Simulation summary

Q: What does DD-PBE0 give for interstitial H in non-crystalline In-Si oxide of metal ratio In:Si = 14:1 (E$_{F}$ = E$_{CBM}$, μ = ½E(H$_{2}$)) (remark: a learned potential made the glass; the activation energy is too high, to judge by measurements on In-Ga-Zn oxides)?
A: The standard deviation over samples of the lowest formation energy plus long-range migration barrier, charge +1 is 0.06 eV.